{"formula": "NbO5V", "sg": "Cm, monoclinic", "xc": "LAK", "calculated band gap [eV]": 2.1}
{"formula": "BiAlO3", "sg": "C2/m", "xc": "HSE06@PBE", "calculated band gap [eV]": 2.4}
{"formula": "C2InMgSc", "sg": "P-4m2, tetragonal", "xc": "HSEsol", "calculated band gap [eV]": 1.7}
{"formula": "2H-WTe2", "sg": "P63/mmc", "case": "sheet, 2 layers", "xc": "HSE06@PBE", "calculated band gap [eV]": 1.4, "experiment": "WTe2 (1T', 6-layer polytype): band gap 0.06 eV (quantum spin Hall monolayer on bilayer graphene/6H-SiC, scanning tunneling spectroscopy)"}